tetragonal MnGa₃ (space group P4₂/mnm, #136) | r2SCAN meta-GGA | compression modulus: 81 GPa
orthorhombic LaMn₆Ge₆ (space group Cmmm, #65) | r2SCAN meta-GGA | formation enthalpy: -0.24 eV atom⁻¹
Sr2CaAsN (space group Imma) | derived from diffusion Monte Carlo on cohesion (with LDA's fixed nodes) and from the RPA on formation and cohesion (on r2SCAN's orbitals) | RPA underestimate of E_coh: 0.11 eV atom⁻¹
tetragonal NiRh₃Zn₄ (space group P4/mmm, #123) | r2SCAN meta-GGA | elastic shear modulus: 80 GPa | Young's modulus E: 211 GPa